Simulation summary

NiAl4Si in P4/mmm by DFT (PBEsol) -> wavenumber of the lowest-lying optical phonon at the Brillouin zone centre (negative if imaginary) 178.8 cm⁻¹
Rb4H2O2BrCl in Pm by DFT (r2SCAN) -> m_e* 0.42 mₑ
Mg3SnS4 in P4/mmm, applied [100]–[001] shear of +5.4% by DFT (r2SCAN) -> wavenumber of the lowest-lying optical phonon at the Brillouin zone centre (negative if imaginary) 58.33 cm⁻¹
HfSeTe in P63mc by rVV10 (remark: without LO-TO splitting) -> highest-frequency Γ mode without LO–TO splitting 195 cm⁻¹
ZrPt2Ni in P4/mmm by optPBE-vdW -> C13 153.7 GPa, C33 293.1 GPa, C44 102.6 GPa, Poisson's ratio ν_H in the Hill approximation 0.307, longitudinal wave velocity of the polycrystalline aggregate 4.709 km s⁻¹, v_t (polycrystal) 2.485 km s⁻¹
ordered Mg0.5Cd0.5Sc4Zr in I4/mmm, biaxially strained by -0.8% in the (110) plane by SCAN+rVV10 -> mean density of states in a window of roughly ±0.4 eV centred on E_F 1.321 states/eV per atom
Al3PAsSb in Cm by hybrid DFT (HSE06) -> cell volume per atom 24 Å³/atom
hcp Fe in P63/mmc by hybrid DFT (HSE06) -> computed electronic band gap 0.0 eV [experiment: Fe (phase not stated): band gap = 0 eV (a metal, no gap)]
B2NP in P-4m2, external pressure of 4 GPa by hybrid DFT (HSE06) -> computed direct gap E_g,dir 1.273 eV
IF3 in Cmc21, at 2 GPa by HSE06+D3(BJ) -> computed direct gap E_g,dir 2.943 eV
W2STe2Se in Cm by optB88-vdW -> cell volume per atom 24 Å³/atom
ZrSi5C4Ge2 in P3m1 by HSE12s -> cell volume per atom 14 Å³/atom
Ga7P5As2 in R3m by GAM -> cell volume per atom 22 Å³/atom
NbVN in P31m by MACE-MPA-0 (machine-learned potential) (remark: without LO-TO splitting) -> highest-frequency Γ mode without LO–TO splitting 550 cm⁻¹
hcp Ru in P63/mmc, +3% strain along [0001], no Poisson relaxation by DFT (r2SCAN) -> average distance from each atom to its closest neighbor 2.695 angstrom, d_min(Ru–first shell) 2.695 angstrom, first-shell Ru bond distance (max.) 2.701 angstrom
ordered Cs0.75K0.25LiO in P1 by HSE12s -> computed direct gap E_g,dir 2.934 eV
CaIn2Se4 in Fd-3m by DFT (PBEsol) -> C44 20.00 GPa, Poisson's ratio ν_H in the Hill approximation 0.417
KCaBiI6 in P312, (0001) biaxial strain, ε_∥ = +1.6%, ε_⊥ = 0 by DD-RSH-CAM -> computed direct gap E_g,dir 4.615 eV
AgSn2 in Fm-3m by DFT (PBEsol) (remark: without LO-TO splitting) -> highest-frequency Γ mode without LO–TO splitting 120 cm⁻¹
Sc4O2SbTe in P-6m2 by DFT (PBEsol) -> wavenumber of the lowest-lying optical phonon at the Brillouin zone centre (negative if imaginary) 76.43 cm⁻¹, ρ_ph(300 K) in the ab plane 33.59 μΩ-cm, electron mean free path λ (300 K) 4.501 nm
CsCa2InCl6 in R3 by DFT (r2SCAN) (remark: without LO-TO splitting) -> highest-frequency Γ mode without LO–TO splitting 267 cm⁻¹
La3Y3InGa2Ge3 in C2 by hybrid DFT (HSE06) -> mean density of states in a window of roughly ±0.4 eV centred on E_F 0.570 states/eV per atom
In4AsPSb2 in I-4, +2% uniaxial strain along [001] by SOGGA (remark: without LO-TO splitting) -> highest-frequency Γ mode without LO–TO splitting 302 cm⁻¹
Cu2SnS3 in Imm2 by hybrid DFT (HSE06) (remark: doubtful) -> computed direct gap E_g,dir 0.597 eV